Simulation summary

Task: estimate the HSE06-D3(BJ)//r²SCAN+rVV10 result for the reaction GeH4(g) → GeH3* + H* (dissociative adsorption) at two neighbouring atoms of a step's edge (bare Si and bare Si) on Si(001)-(2×1):H surface with SB steps of the nonrebonded type, bare only at the reaction site (surface cell area 4.73 nm²) (remark: not checked against measurements).
Answer: adsorption energy before reaction (negative if bound) -0.34 eV and ΔE_rxn from the separated reactants to the product -2.59 eV